HZO (HfZrO<sub>4</sub>) (Pc, No. 7), yttrium-tantalum pair (YHf–TaHf), an ordered alloy, in its lowest form at each charge by DFT (r2SCAN) (remark: not checked against measurements) → relaxation volume of the defect with charge 0 3.7 Å^3, biaxial strain coefficient of the formation energy, (001) plane, tensile strain positive, charge state q = 0 -68 meV/%, dE_f/dε (uniaxial stress ∥ [100], tensile ε > 0, q = 0) -22 meV/%
iridium monosilicide (IrSi) (Pnma, No. 62), bromine in an interstitial position (Br<sub>i</sub>), most stable site, Br takes a site of Si and pushes that atom out, Br next to 6 Ir and 3 Si, host Si displaced off the lattice sites by DFT (r2SCAN) (remark: rough, from a coarse k-mesh) → defect relaxation volume 23.8 Å^3
diamond cubic silicon (Fd-3m, No. 227), chlorine-selenium pair (Cl<sub>i</sub>–Se<sub>Si</sub>), in its lowest form at each charge by hybrid DFT (HSE06) → relaxation volume of the defect with charge 0 21.0 Å^3, minimum dE_f/dε over defect orientations for biaxial tensile strain in the (001) plane, charge state 0 -188 meV/%, maximum dE_f/dε over defect orientations for biaxial tensile strain in the (001) plane, charge state 0 -149 meV/%, strain sensitivity of the defect formation energy under [110] uniaxial tensile stress, signed minimum over orientations (q = 0) -191 meV/%, rate of change of the formation energy with uniaxial-stress tensile strain along [110], q = 0, highest value over orientations 15 meV/%
monoclinic zirconia (P2<sub>1</sub>/c, No. 14), vacancy-scandium pair (VO–ScZr), in its lowest form at each charge by DFT (r2SCAN) (remark: not checked against measurements) → trace of the relaxation volume tensor for q = +1, E<sub>F</sub> at the VBM -1.6 Å^3, relaxation volume at charge +1, Fermi level at the bottom of the conduction band -1.5 Å^3, gradient of formation energy against tensile biaxial strain, (001) plane, charge +1, p-type limit (E<sub>F</sub> at VBM) 38 meV/%, strain derivative of the defect formation energy under uniaxial tension along [100], charge state +1, Fermi level at the VBM 18 meV/%
3C-silicon carbide (F-43m, No. 216), silicon-site scandium (ScSi), in its lowest form at each charge by DD-r2SCAN (remark: not checked against measurements) → relaxation volume of the defect with charge 0 9.5 Å^3, biaxial strain coefficient of the formation energy, (001) plane, tensile strain positive, charge state q = 0 -187 meV/%, strain sensitivity of the defect formation energy under [110] uniaxial tensile stress, signed minimum over orientations (q = 0) -101 meV/%, rate of change of the formation energy with uniaxial-stress tensile strain along [110], q = 0, highest value over orientations -97 meV/%
titanium disilicide (TiSi<sub>2</sub>) (Cmcm, No. 63), one Ar atom captured by the Ti monovacancy, Ar next to 10 Si and 2 Ti by DFT (r2SCAN) (remark: rough, from a coarse k-mesh) → defect relaxation volume 15.7 Å^3
quartz (silica) (P3<sub>2</sub>21, No. 154), magnesium-boron pair (MgSi–BSi), in its lowest form at each charge by DFT (r2SCAN) (remark: not checked against measurements) → relaxation volume of the defect with charge 0 0.8 Å^3
wurtzite aluminum nitride (P6<sub>3</sub>mc, No. 186), sulfur-beryllium pair (SN–BeAl), in its lowest form at each charge by DD-r2SCAN (remark: not checked against measurements) → trace of the relaxation volume tensor for q = +1, E<sub>F</sub> at the VBM 9.9 Å^3, relaxation volume at charge +1, Fermi level at the bottom of the conduction band 16.9 Å^3, gradient of formation energy against tensile biaxial strain, (001) plane, charge +1, p-type limit (E<sub>F</sub> at VBM) -100 meV/%, minimum ∂E<sub>form</sub>/∂ε over orientations, uniaxial tension along [100] with lateral relaxation, charge state +1, Fermi level at E<sub>v</sub> -47 meV/%, strain coefficient of the formation energy (tension positive) for uniaxial loading along [100] with free lateral relaxation, most positive over orientations, charge +1, Fermi level at E<sub>V</sub> -12 meV/%